Calculated properties

* LaN₂Th (#166): Eliashberg theory (on r²SCAN's linear response, with PBEsol's spin-orbit correction) λ⟨ω²⟩ (r2SCAN, with any SOC correction) 443 meV², ωln 24.9 meV
* NbGa3 (I4/mmm): DFT (r2SCAN) λ⟨ω²⟩ (r2SCAN, with any SOC correction) 58 meV², logarithmic average phonon frequency ω_log in r2SCAN, including any spin-orbit correction 19.2 meV
* PbTe₄Y₅ (#87): Eliashberg theory (on r²SCAN's linear response, with PBEsol's spin-orbit correction) λ⟨ω²⟩ (r2SCAN, with any SOC correction) 72 meV², logarithmic average phonon frequency ω_log in r2SCAN, including any spin-orbit correction 11.0 meV
* C49-titanium disilicide: DFT (r2SCAN) λ⟨ω²⟩ (r2SCAN, with any SOC correction) 268 meV², logarithmic average phonon frequency ω_log in r2SCAN, including any spin-orbit correction 32.2 meV
* Al₃RuSi₂Y₃ (#189): DFT (r2SCAN) λ⟨ω²⟩ (r2SCAN, with any SOC correction) 144 meV², logarithmic average phonon frequency ω_log in r2SCAN, including any spin-orbit correction 21.8 meV
* Ti2CSb (P63/mmc): Eliashberg theory (on r²SCAN's linear response, with PBEsol's spin-orbit correction) λ⟨ω²⟩ (r2SCAN, with any SOC correction) 560 meV², ωln 20.2 meV
* N₃Sc₃Zr (#217): DFT (r2SCAN) λ⟨ω²⟩ (r2SCAN, with any SOC correction) 425 meV², ωln 30.4 meV
* V4AlC3 MAX phase (P63/mmc): DFT (r2SCAN) λ⟨ω²⟩ (r2SCAN, with any SOC correction) 486 meV², logarithmic average phonon frequency ω_log in r2SCAN, including any spin-orbit correction 37.1 meV
* GaSc₂Sn₃ (#141): Eliashberg theory (on r²SCAN's linear response, with PBEsol's spin-orbit correction) λ⟨ω²⟩ (r2SCAN, with any SOC correction) 110 meV², logarithmic average phonon frequency ω_log in r2SCAN, including any spin-orbit correction 12.4 meV
* As₂CaZr (#166): DFT (r2SCAN) λ⟨ω²⟩ (r2SCAN, with any SOC correction) 70 meV², ωln 18.2 meV
* C₂RhTi₃ (#194): DFT (r2SCAN) λ⟨ω²⟩ (r2SCAN, with any SOC correction) 300 meV², ωln 21.6 meV
* Br₃Os₂Th₄ (#164): Eliashberg theory (on r²SCAN's linear response, with PBEsol's spin-orbit correction) λ⟨ω²⟩ (r2SCAN, with any SOC correction) 49 meV², logarithmic average phonon frequency ω_log in r2SCAN, including any spin-orbit correction 6.6 meV
* CaRu6P4 (P-6m2): DFT (r2SCAN) λ⟨ω²⟩ (r2SCAN, with any SOC correction) 222 meV², logarithmic average phonon frequency ω_log in r2SCAN, including any spin-orbit correction 20.7 meV
* BS₃Sc₄ (#65): DFT (r2SCAN) λ⟨ω²⟩ (r2SCAN, with any SOC correction) 278 meV², ωln 29.8 meV
* BaRh6Si4 (P-6m2): DFT (r2SCAN) λ⟨ω²⟩ (r2SCAN, with any SOC correction) 145 meV², logarithmic average phonon frequency ω_log in r2SCAN, including any spin-orbit correction 20.7 meV
* RbZnSn3 (Cmcm): Eliashberg theory (on r²SCAN's linear response, with PBEsol's spin-orbit correction) λ⟨ω²⟩ (r2SCAN, with any SOC correction) 55 meV², logarithmic average phonon frequency ω_log in r2SCAN, including any spin-orbit correction 8.8 meV
* Ba₃Nb₄O₁₂ (#229): DFT (r2SCAN) λ⟨ω²⟩ (r2SCAN, with any SOC correction) 493 meV², ωln 39.1 meV
* AsBaPd₃ (#74): DFT (r2SCAN) λ⟨ω²⟩ (r2SCAN, with any SOC correction) 45 meV², logarithmic average phonon frequency ω_log in r2SCAN, including any spin-orbit correction 9.8 meV
* NbSiZr (#62): DFT (r2SCAN) λ⟨ω²⟩ (r2SCAN, with any SOC correction) 222 meV², ωln 22.6 meV
* strontium subnitride (#166): DFT (r2SCAN) λ⟨ω²⟩ (r2SCAN, with any SOC correction) 61 meV², logarithmic average phonon frequency ω_log in r2SCAN, including any spin-orbit correction 20.5 meV
* Al₃Zr₂ (#43): DFT (r2SCAN) λ⟨ω²⟩ (r2SCAN, with any SOC correction) 186 meV², logarithmic average phonon frequency ω_log in r2SCAN, including any spin-orbit correction 19.5 meV
* Sc₅Si₃ (#193): DFT (r2SCAN) λ⟨ω²⟩ (r2SCAN, with any SOC correction) 185 meV², ωln 20.1 meV
* platinum (#225): Eliashberg theory (on r²SCAN's linear response, with PBEsol's spin-orbit correction) λ⟨ω²⟩ (r2SCAN, with any SOC correction) 85 meV², ωln 10.2 meV
* LaAl (Cmcm): DFT (r2SCAN) λ⟨ω²⟩ (r2SCAN, with any SOC correction) 61 meV², logarithmic average phonon frequency ω_log in r2SCAN, including any spin-orbit correction 12.5 meV, Bc(0 K) 0 mT